Calculated properties

Compound  System  Theory  Remark  Mean travel of the anions relative to the cations [Å]  Effective charge of an anion over its travel [e]
polar orthorhombic (Pca21) HfO2 with Si on 3.12% of the cation sites  stress-free, one quasi-random Hf31SiO64 cell, uniform polarization reversal with oxygen crossing the cation planes, through Pbcm  r2SCAN+rVV10  -  0.737  -2.05
polar orthorhombic (Pca21) Hf<sub>0.5</sub>Zr<sub>0.5</sub>O<sub>2</sub> with Ti on 6.25% of the cation sites  (001) film at -1% biaxial strain, one quasi-random Hf15Zr15Ti2O64 cell, uniform polarization reversal through the tetragonal structure  r2SCAN+rVV10  -  0.589  -2.00
GaN (wurtzite), Mg content 8.33% and Nb content 4.17% of cation sites  stress-free, one quasi-random Ga42Mg4Nb2N48 cell, uniform polarization reversal through the layered hexagonal structure  r2SCAN+rVV10  -  1.267  -2.97
polar orthorhombic (Pca21) Hf0.5Zr0.5O2 with Ca on 9.38% of the cation sites and compensating vacancies on 4.69% of the O sites  stress-free, one quasi-random Zr15Hf14Ca3O61 cell, uniform polarization reversal with the polar and spacer layers swapping roles  r2SCAN+rVV10  a more distorted form of the stress-free polar phase is lower; includes an atom's hop to another site  0.399  -2.04
polar orthorhombic ZrO<sub>2</sub> (space group Pca2_1) with 3.12% of the cations replaced by Ga and 3.12% by Nb  stress-free, one quasi-random Zr30GaNbO64 cell, uniform polarization reversal with oxygen crossing the cation planes, through Pbcm  r2SCAN+rVV10  -  0.722  -2.02
Y-doped polar orthorhombic Hf<sub>0.5</sub>Zr<sub>0.5</sub>O<sub>2</sub> (Pca2₁) with Y on 6.25% of cation sites and charge-compensating vacancies on 1.56% of O sites  (001) film at +2% biaxial strain, one quasi-random Hf15Zr15Y2O63 cell, uniform polarization reversal through the tetragonal structure  r2SCAN+rVV10  the tetragonal structure is no minimum here, so the path may pass by others  0.493  -1.87
Al-doped polar orthorhombic ZrO<sub>2</sub> (Pca2₁) with Al on 6.25% of cation sites and charge-compensating vacancies on 1.56% of O sites  (111) film at +2% biaxial strain, one quasi-random Zr30Al2O63 cell, uniform polarization reversal with oxygen crossing the cation planes, through Pbcm  r2SCAN+rVV10  the polar phase is strongly distorted  0.861  -2.03
In-doped wurtzite AlN with In on 33.3% of cation sites  (0001) film at +3% biaxial strain, one quasi-random Al32In16N48 cell, uniform polarization reversal through the layered hexagonal structure  r2SCAN+rVV10  -  1.136  -3.06
AlN (wurtzite), Zn content 12.5% and Si content 12.5% of cation sites  stress-free, one quasi-random Al36Zn6Si6N48 cell, uniform polarization reversal through the layered hexagonal structure  r2SCAN+rVV10  -  1.198  -2.97
polar orthorhombic (Pca21) Hf<sub>0.5</sub>Zr<sub>0.5</sub>O<sub>2</sub> with Ge on 6.25% of the cation sites  (001) film at 0% biaxial strain, one quasi-random Hf15Zr15Ge2O64 cell, uniform polarization reversal with oxygen crossing the cation planes, through Pbcm  r2SCAN+rVV10  -  0.788  -2.04
Y-doped polar orthorhombic ZrO<sub>2</sub> (Pca2₁) with Y on 6.25% of cation sites and charge-compensating vacancies on 1.56% of O sites  (111) film at 0% biaxial strain, one quasi-random Zr30Y2O63 cell, uniform polarization reversal with oxygen crossing the cation planes, through Pbcm  r2SCAN+rVV10  -  0.720  -2.01
polar orthorhombic (space group No. 29) HfO<sub>2</sub> co-substituted with Al (6.25% of cation sites) and Ti (3.12% of cation sites) plus compensating O-site vacancies (1.56% of O sites)  stress-free, one quasi-random Hf29Al2TiO63 cell, uniform polarization reversal with oxygen crossing the cation planes, through Pbcm  r2SCAN+rVV10  -  0.761  -2.03
polar orthorhombic (Pca21) Hf<sub>0.5</sub>Zr<sub>0.5</sub>O<sub>2</sub> with Ce on 6.25% of the cation sites  (111) film at +1% biaxial strain, one quasi-random Hf15Zr15Ce2O64 cell, uniform polarization reversal with oxygen crossing the cation planes, through Pbcm  r2SCAN+rVV10  -  0.737  -2.04
polar orthorhombic (Pca21) ZrO<sub>2</sub> with Ge on 6.25% of the cation sites  (111) film at -1% biaxial strain, one quasi-random Zr30Ge2O64 cell, uniform polarization reversal with oxygen crossing the cation planes, through Pbcm  r2SCAN+rVV10  -  0.780  -2.03
polar orthorhombic ZrO<sub>2</sub> (space group Pca2_1) with 6.25% of the cations replaced by Y and 6.25% by Ta  (001) film at 0% biaxial strain, one quasi-random Zr28Y2Ta2O64 cell, uniform polarization reversal with the polar and spacer layers swapping roles  r2SCAN+rVV10  -  0.571  -1.97